Computed values

At the SevenNet-0 (machine-learned potential) level, YSnSbO₆ (P-31m, no. 162) shows a formation energy from the elements of -2.14 eV per atom. According to GGA-PBEsol, a Bi atom occupying a Ti lattice site (8-fold site) in D88 Ti₅Si₃ (1-in-30 replacement) has a N(E) within ~0.4 eV of EF of 0.750 states/eV per atom. At the DFT-LDA level, Ti₂Br₃ClI₂ (Pm, no. 6) (remark: doubtful: it includes the strain energy of another functional's geometry) shows a formation energy from the elements of -1.74 eV per atom. At the BEEF-vdW level, LaY₃In₂ (Pmc2₁, no. 26) shows a N(E) within ~0.4 eV of EF of 1.183 states/eV per atom. According to HSE06 hybrid DFT, Ta substituting for Ge in pyrite-type GeN2 (Pa-3) (1 in 8) has a calculated maximum gap around the Fermi energy of 0.839 eV, a total magnetization of the cell of 1 Bohr magnetons and a largest local spin magnetic moment μ_spin of 0.484 Bohr magnetons. According to GGA-PBEsol, a (001)-oriented slab of ThC (approximately 8 Å thick, with Zr on the outermost Th sites) has a mean nearest-neighbor separation of 2.335 Å, a vertical distance between the top and bottom atoms of 4.796 Å and a shortest interatomic distance between a substituted site and the remainder of the film of 2.271 Å. According to HSE06 hybrid DFT, Mg8Pt2Bi3 (Cmmm) has a N(E) within ~0.4 eV of EF of 0.285 states/eV per atom. At the r2SCAN+D3(BJ)-ATM level, a nanosheet of PdSe₆I₂ (P-1, no. 2) (3L) shows a me* of 2.36 m_e.